Computed values

## CH2CHC(C)O* → CHCHC(C)O* + H* on Mo(321)
optB88-vdW//rev-vdW-DF2 results
remark: the same calculation in rev-vdW-DF2 missed its lab check
activation energy from the adsorbed reactant: 0.46 eV

## the reaction Ru(dmbd)(CO)3* → Ru(CO)3* + dmbd* on Ru(10-11), dmbd: 2,3-dimethylbutadiene
RPBE//rev-vdW-DF2 results
remark: it probably has a faster way to split; only an estimate, as no saddle converged
activation energy from the adsorbed reactant: 0.56 eV
saddle-point energy with respect to the gaseous reactant: -0.93 eV

## reaction Rh(hfac)(CO)* → Rh(hfac)* + CO* on Rh(211), hfac: hexafluoroacetylacetonate
r²SCAN+rVV10//rev-vdW-DF2 results
remark: the same calculation in rev-vdW-DF2 missed its lab check; the slab's lower magnetic state isn't used
activation energy from the adsorbed reactant: 0.14 eV

## splitting of the adsorbed acetylacetonate complex IrO(acac) into surface-bound Ir(acac) and O species on Ir(211), acac: acetylacetonate
rev-vdW-DF2 results
remark: this method missed its lab check; the barrier may be too low, as DFT didn't follow the whole path
activation energy from the adsorbed reactant: 0.59 eV

## SiH3* → SiH2* + H* on Cu(111)
r²SCAN+rVV10//rev-vdW-DF2 results
remark: the same calculation in rev-vdW-DF2 missed its lab check
activation energy from the adsorbed reactant: 0.28 eV